DFT results

A surface Hf atom (bonded to 4 O and 2 F, and to O of the adsorbate; 1.0 Å below the adsorbate-free surface's top heavy atom) beside intact adsorbed acetylacetone (enol) on surface-fluorinated monoclinic HfO$_2$(001) bearing 7.6 bridging fluorine atoms per square nanometer (adsorbed at a surface density of 0.95 × 10¹⁴ per cm²) was studied in r²SCAN ΔSCF on r²SCAN+rVV10 geometries (remark: its lab check passed, but had no case like this; one of several forms of this termination; the surface is metastable, as it has a lower form; less sure for a transition metal in a compound), where its Hf 4f7/2 relative binding energy (substrate line set to zero) equals 0.12 eV, its initial-state contribution to the Hf 4f7/2 core-level shift relative to the substrate peak equals -0.14 eV and its final-state contribution to the Hf 4f7/2 core-level shift relative to the substrate peak equals 0.26 eV.